DFT results

Ag2SrGeSe4 (I-4); r2SCAN; enthalpy of formation: -0.7 eV atom⁻¹